Simulation summary

With PBEsol, we obtain for WTa2B2 (P4/mbm) a ΔH_f of -0.72 eV per atom.
Calculations on BiLaBa2O6 (Fm-3m) with rMS-RPBEl yield a ΔH_f of -2.23 eV per atom.
With PBEsol, we obtain for Rb2CaThS4 (P2/m) a ΔH_f of -1.83 eV per atom.
With rev-vdW-DF2, we obtain for Mo2Nb2SSe7 (P3m1) (remark: doubtful: it includes the strain energy of another functional's geometry) a ΔH_f of -0.80 eV per atom.
Calculations on TaSi5C6 (P3m1) with PET-OMat-S (machine-learned potential) yield a ΔH_f of -0.13 eV per atom.
Calculations on RuMoV2 (P4/mmm) with RPA@r2SCAN yield a ΔH_f of -0.29 eV per atom.
Calculations on PtRu4Ti3 (Pmmm) with r2SCAN yield a ΔH_f of -0.57 eV per atom.
With r2SCAN+SOC, we obtain for Zn3Ru6TaZr2 (Cmmm) a ΔH_f of -0.36 eV per atom.
Calculations on Sr3BaNa4As4 (P-43m) with r2SCAN+SOC yield a ΔH_f of -1.04 eV per atom.
Calculations on Mg6ZnAl (Amm2) with r2SCAN yield a ΔH_f of 0.02 eV per atom.
Calculations on beta-molybdenum diboride (R-3m) with PET-OMat-S (machine-learned potential) yield a ΔH_f of -0.44 eV per atom. In experiments on MoB2 (hexagonal, P6/mmm), the formation enthalpy is -96.2 kJ/mol (298 K).
With HSE06, we obtain for Ni3PtS6 (R3) a ΔH_f of -0.27 eV per atom.
With LDA, we obtain for Al3Mn4Si (P4/mmm) (remark: doubtful: it includes the strain energy of another functional's geometry) a ΔH_f of -0.25 eV per atom.
Calculations on PbZnSb2 (I-42d) with SevenNet-l3i5 (machine-learned potential) yield a ΔH_f of 0.01 eV per atom.
Calculations on Ag3PdTi4 (P4/mmm) with MS2 (remark: doubtful: it includes the strain energy of another functional's geometry) yield a ΔH_f of -0.08 eV per atom.
With SCAN, we obtain for AlZnRh2 (P4/mmm) a ΔH_f of -0.91 eV per atom.
With HSE06, we obtain for Cu2ZrSc3 (P4/mmm) a ΔH_f of -0.17 eV per atom.
Calculations on Au3Ta (P4/mmm) with r2SCAN yield a ΔH_f of -0.08 eV per atom.
With rVV10, we obtain for CuC2As3 (Cmcm) a ΔH_f of 0.98 eV per atom.
Calculations on SnAg2GeBr6 (R3) with PBEsol yield a ΔH_f of -0.62 eV per atom.
Calculations on Ag2CaBaAs2 (P-3m1) with PBEsol yield a ΔH_f of -0.79 eV per atom.
With MACE-MPA-0 (machine-learned potential), we obtain for strontium orthogermanate (Sr2GeO4) (I4/mmm) a ΔH_f of -2.58 eV per atom.
With LDA, we obtain for In6NP4As (R3) a ΔH_f of -0.17 eV per atom.
Calculations on BaY (P-3m1) with r2SCAN yield a ΔH_f of 0.18 eV per atom.